* BiRhRuO6 [Pc]: r2SCAN+rVV10 crystallographic density Dx 8.17 g/cc, energy relative to competing phases 13 meV/atom, atomisation energy per atom 4.73 eV atom⁻¹, N(EF) 0.16 per eV per atom
* Rb4Fe3GaO8 [Cc]: r2SCAN+U compression modulus 56 GPa
* MgZn3S4 [R3c]: r2SCAN magnetic moment 0.00 μ_B/atom
* (110) As2TeS2 surface [Cc]: r2SCAN+rVV10 (remark: perhaps lowered by a distortion) surface energy 0.33 J/m2
* Ga2CrO5 [C2/m]: r2SCAN+U ΔHf -2.12 eV atom⁻¹
* ordered BaSn0.5Ge0.5O3 [R-3m]: r2SCAN volume 13.9 Å³ per atom
* Zr3Ti2Mn3 [P63/mmc]: r2SCAN ΔHf 0.01 eV atom⁻¹
* SrLaFeTiBN3 [P4/nmm]: PBEsol (remark: the magnetic order is undecided) magnetic moment 0.14 μ_B/atom